{"formula": "scandium niobium sulfide ScNb3S6", "sg": "P6_322", "xc": "r²SCAN", "electrons per atom (filled shells, Sc 3d)": 1.6, "electrons per atom (filled shells, Nb 4d)": 4.2, "electrons per atom (filled shells, S 3p)": 4.5, "band centre from the valence band top (filled shells, S 3p) [eV]": -4.56}
{"formula": "K2ZrO3", "sg": "Pnma", "xc": "r²SCAN", "electron density of states mass [m_e]": 0.54, "effective density of conduction states at 300 K [per cm³]": 1e+19, "distance to the next conduction band [eV]": 0.34, "hole mass [m_e]": 2.9, "hole density of states mass [m_e]": 4.8, "effective density of valence states at 300 K [per cm³]": 2.7e+20}
{"formula": "La4Ag2S", "sg": "C2/m", "xc": "r²SCAN", "elastic constant (C46) [GPa]": 4.8}
{"formula": "Sr-Pd-Zn compound Sr3Pd2Zn4", "sg": "C2/m", "xc": "r²SCAN", "electrons per atom (filled shells, Pd 4d)": 9.7, "band centre from the Fermi level (filled shells, Pd 4d) [eV]": -2.84, "electrons per atom (filled shells, Zn 3d)": 10, "band centre from the Fermi level (filled shells, Zn 3d) [eV]": -7.44}